DFT results

We ran RPBE on ideal, defect-free fcc Cu (uniaxial tensile strain perpendicular to (551) at 0 K, no Poisson contraction or shear, minimal cell precluding slip, positive in tension) and found that its σnn(ε = 31.5%) is 16.6 GPa, its σnn(ε = 33%) is 16.6 GPa, its σnn(ε = 36%) is 16.5 GPa and its σnn(ε = 39%) is 16.3 GPa.